First-principles data

Compound; Symmetry; Functional; Remark; Result
Ba3Cu2Rb2S10Sb2; #12; r²SCAN+rVV10; -; "conduction-band effective mass along b 0.66 m_e; electron m* at 13° relative to the a–b plane normal 1.2 m_e; electron mass 13° off the a-axis 2.7 m_e"
Cl6MgSrTl2; #148; r²SCAN+rVV10; -; energy offset between the first and second valence bands 0.00 eV
AsCoGe; #14; r²SCAN; -; formation energy per atom -0.11 eV atom⁻¹
MgAu12In3; P4/mmm; r²SCAN; -; DOS(E_F) 0.32 per eV per atom
AlCuF6Fr; #74; r²SCAN; -; "Bader volume averaged over Fr sites 38.2 Å^3; Bader volume averaged over Cu sites 8.7 Å^3; Bader volume averaged over Al sites 3.0 Å^3; Bader volume averaged over F sites 13.5 Å^3"
Pd2SbY5; #140; r²SCAN; -; "elastic stiffness C11 96.9 GPa; elastic stiffness C12 56.0 GPa; elastic stiffness C13 62.4 GPa; elastic stiffness C33 79.5 GPa; elastic stiffness C44 38.3 GPa; elastic stiffness C66 24.1 GPa"
Ga2NiYb; #63; r²SCAN; -; "real part ε_1 of the complex permittivity for 633 nm light -2.2; imaginary dielectric function ε_2(633 nm) 15"
GeKNO; #29; r²SCAN; -; "elastic stiffness C44 26.7 GPa; elastic stiffness C55 61.0 GPa; elastic stiffness C66 18.1 GPa"
As2Sb4Se3; #12; r²SCAN+rVV10; -; "elastic stiffness C11 44.9 GPa; elastic stiffness C12 30.5 GPa; elastic stiffness C13 26.0 GPa; elastic stiffness C22 95.7 GPa; elastic stiffness C23 11.6 GPa; elastic stiffness C33 82.8 GPa"
F6Ga3NaO2; #164; r²SCAN; -; calculated minimum direct band gap 4.98 eV
CeCu2Se4Tl2; #12; r²SCAN+rVV10 shifted to the HSE06 gap; -; "refractive index at 589 nm for light polarized along b 3.57; refractive index at 589 nm for light polarized nearly perpendicular to the ab plane 3.62; 589 nm refractive index along an indicatrix axis inclined at 7° to a 4.10"
Pd3Zn2Al2; R-3m; r²SCAN; -; "minimum palladium–aluminum bond distance d_min 2.50 angstrom; minimum palladium–zinc bond distance d_min 2.56 angstrom"
Br6K3Ru; #14; r²SCAN+rVV10; -; total magnetic moment per atom 0.00 Bohr magnetons per atom
BiLi2O6Pu; #148; r²SCAN shifted to the HSE06 gap; -; "calculated blueshift of the absorption onset from the bandgap 0.00 eV; photon energy at which the direct absorption coefficient reaches 10 μm⁻¹ 2.24 eV; coefficient of direct absorption for 589 nm light 0.00 per μm; theoretical maximum power conversion efficiency of a 0.5 μm thick solar cell from direct absorption 20.3 %"
okayamalite (B2Ca2O7Si); -; GW (G0W0@r²SCAN); -; "calculated minimum direct band gap 9.24 eV; QP weight at the VBM 0.81; quasiparticle renormalization factor Z at the CBM 0.86"
Fe2Ni3Ir5; C2/m; r²SCAN; -; "Bader volume averaged over Fe sites 9.7 Å^3; Bader volume averaged over Ni sites 10.1 Å^3; Bader volume averaged over Ir sites 15.6 Å^3"
FeO6RhTl2; #146; r²SCAN+U; -; "mean net atomic charge of Tl from Bader analysis 1.56 e; mean net atomic charge of Fe from Bader analysis 1.93 e; mean net atomic charge of Rh from Bader analysis 1.45 e; mean net atomic charge of O from Bader analysis -1.08 e"
Ga4InTe7; #31; r²SCAN+rVV10; -; "formation energy relative to the convex hull 77 meV atom⁻¹; cohesive energy 3.01 eV atom⁻¹; ρ 5.35 g/cm3; DFT+SOC formation energy -0.314 eV atom⁻¹"
Ba4YCo3O12; Cm; r²SCAN+U; -; "Bader volume averaged over Ba sites 22.3 Å^3; Bader volume averaged over Y sites 11.5 Å^3; Bader volume averaged over Co sites 6.5 Å^3; Bader volume averaged over O sites 12.6 Å^3"
Au2InSb; #6; r²SCAN; -; "minimum gold–indium bond distance d_min 2.81 angstrom; minimum gold–antimony bond distance d_min 2.82 angstrom"
HfNi3Zn9; C2/m; r²SCAN; -; "bare conduction-electron plasma energy E_p 3.82 eV; lowest principal unscreened plasma frequency 3.50 eV; lowest plasmon frequency 13.47 eV; quasi-static Q_LSPR (−ε_1/ε_2) at 633 nm 0.28; solar absorptance of an opaque sample 35 %; T_vis of a 10 nm film 27 %"
C14H10Hg2S2; #2; r²SCAN+rVV10; -; "effective mass m_n* for electrons 8° away from [1−11] 0.60 m_e; effective mass m_n* for electrons 16° away from [1−1−1] 1.7 m_e; effective mass m_n* for electrons 21° away from [110] 2.8 m_e"
Ba2CuO6Te; #139; r²SCAN; -; "electron DOS effective mass 5.7 m_e; electron effective density of states (Nc) at room temperature 3.4e+20 cm^-3; energy difference from the first conduction band to the next with the same spin 1.86 eV; hole eff. mass 1.6 m_e; DOS effective mass m*_DOS (holes) 1.7 m_e; N_v at room temperature 5.5e+19 cm^-3"
AlAuCaGa; #36; r²SCAN; -; calculated VBM–CBM gap 0.00 eV
Cl6KTl2U; #12; r²SCAN+U; -; U magnetic moment 2.71 μ_B
Cu3Ge2Sc3Si; #189; r²SCAN; -; "bare conduction-electron plasma energy E_p 1.81 eV; lowest principal unscreened plasma frequency 1.46 eV; lowest plasmon frequency 16.63 eV; solar absorptance of an opaque sample 50 %; T_vis of a 10 nm film 25 %; spectral width of the hyperbolic regime 0.00 eV"
C20H16; #2; r²SCAN+rVV10 shifted to the HSE06 gap; -; "photon energy at which the direct absorption coefficient reaches 1 μm⁻¹ 3.77 eV; calculated blueshift of the absorption onset from the bandgap 0.06 eV; photon energy at which the direct absorption coefficient reaches 10 μm⁻¹ 4.11 eV; coefficient of direct absorption for 589 nm light 0.00 per μm; theoretical maximum power conversion efficiency of a 0.5 μm thick solar cell from direct absorption 0.3 %"
AgInMg; #107; r²SCAN; -; worst-axis ρ_0λ 44.0 ×10⁻¹⁶ Ω m²
IrMgSb; #216; r²SCAN; metallic, and in good metals electrons carry most of the heat; "B/G ratio 3.02; v_l 4.34 km s⁻¹; transverse elastic wave velocity v_t 2.08 km s⁻¹; mean sound velocity v_m 2.34 km s⁻¹; Debye temperature 256 K; κ_L,min 0.64 W m-1 K-1"
RaPb3Cl8; Pm-3m; r²SCAN+rVV10; -; highest nuclear quadrupole resonance frequency of chlorine 3.91 MHz
Ag2IrLa4Pt; #10; r²SCAN; -; calculated band-gap energy (incl. SOC) 0.00 eV
LaCuAlGe2; I-4m2; r²SCAN; -; "bare plasma frequency ω_pl 4.65 eV; √⟨v_F²⟩ 6.23 ×10⁵ m/s; ρ_0λ product 15.8 ×10⁻¹⁶ Ω m²; plasma frequency along the direction where it is lowest 3.82 eV; highest plasma frequency ω_p in any direction 5.96 eV; resistivity–mean free path product along the best axis 10.7 ×10⁻¹⁶ Ω m²"